DFT results

1. intermetallic Ag2CuSn (Pmn21, orthorhombic): r²SCAN V/N 17 Å³ per atom
2. magnesium germanium nitride (MgGeN2) (P3m1, trigonal), external pressure of 2 GPa: PBEsol minimum optical phonon frequency ω_min at the Γ point (imaginary modes negative) 152.4 1/cm
3. GeSi3C3Sn (P3m1, trigonal), external pressure of 6 GPa: r²SCAN+rVV10 near-Fermi-level density of states (DOS, window half-width ≈ 0.2 eV) 0.201 states/eV per atom
4. KIn2Cl3 (potassium indium chloride) (Immm, orthorhombic): r²SCAN V/N 32 Å³ per atom
5. intermetallic PbSn (R-3m, rhombohedral), +1.5% (10-10) biaxial strain: LDA minimum optical phonon frequency ω_min at the Γ point (imaginary modes negative) 27.69 1/cm
6. ordered Ga0.5Al0.5N (P3m1, trigonal): SevenNet-l3i5 (machine-learned potential) V/N 11 Å³ per atom
7. HfSnS2Se2 (P3m1), at 2 GPa: optB88-vdW V/N 24 Å³ per atom
8. TiTeO4 (Cmmm, orthorhombic): MACE-MPA-0 (machine-learned potential) V/N 13 Å³ per atom
9. Ge11Sn3 (Cm): PBEsol near-Fermi-level density of states (DOS, window half-width ≈ 0.4 eV) 0.068 states/eV per atom
10. Cr3Li2TeO8 (R-3m, rhombohedral), +0.75% (10-10) biaxial strain: PBEsol magnetization M 0.6 μ_B/atom
11. intermetallic TaWCo6 (P4/mmm, tetragonal): r²SCAN near-Fermi-level density of states (DOS, window half-width ≈ 0.2 eV) 0.846 states/eV per atom
12. ordered ScTa0.5Nb0.5O4 (I-4, tetragonal): r²SCAN+D3(BJ)-ATM CBM effective mass 2.36 m₀
13. calcite-type FeBO3 (R-3c): r²SCAN magnetization M 0.0 μ_B/atom
14. Rb2KFeF5 (rubidium potassium iron fluoride) (P4/mbm, tetragonal): r²SCAN calculated gap between occupied and unoccupied bands at the sampled k-points (may overestimate the band gap, reported as 0 below 0.1 eV) 2.17 eV
15. Mo3ReS8 (molybdenum rhenium sulfide) (Imm2, orthorhombic), uniaxial ε_[100] = +2.4%, ε⊥ = 0: LDA (remark: doubtful) near-Fermi-level density of states (DOS, window half-width ≈ 0.4 eV) 0.257 states/eV per atom
16. Sr2ZnTeO6 (C2/m): PBE+D3 (remark: doubtful) directionally averaged hole effective mass (harmonic mean) 1.873 m₀